HSE06 gives La5O13Si3 [P6_3/m] a calculated energy gap of 0.5 eV.